{"formula": "InCu2Au", "sg": "I-4m2, no. 119", "case": "silver incorporated on the gold sublattice, 1-in-9 replacement", "xc": "HISS", "electronic density of states near the Fermi level (within about 0.4 eV) [states/eV per atom]": 0.225}